First-principles data

Formula; Space group; System; Theory; Average Fermi velocity [×10⁵ m/s]
hexagonal ZrIrSn; P-62c; r2SCAN-relaxed structure; LAK; 2.45
tetragonal La2RhIn8; P4/mmm; r2SCAN-relaxed structure; DFT (r2SCAN); 7.55